Simulation summary

- amorphous SiO2 with 4.1 OH per nm², reaction O-H* + O-SiF3* → (O)2SiF2* + HF (later ligand exchange; following O-H* + SiF4 → O-SiF3* + HF; the grafted Si is bonded to one O of the surface), 1.45 nm² cell: transition-state theory on r2SCAN+rVV10 (remark: this method missed its lab check on barriers; a higher saddle may lie on the way; one patch of a glass that a learned potential made) common logarithm of the reaction rate constant over the barrier (s⁻¹) at T = 100 °C 0.0, common logarithm of the reaction rate constant over the barrier (s⁻¹) at T = 200 °C 2.3, common logarithm of the reaction rate constant over the barrier (s⁻¹) at T = 300 °C 3.8, common logarithm of the reaction rate constant over the barrier (s⁻¹) at T = 400 °C 4.8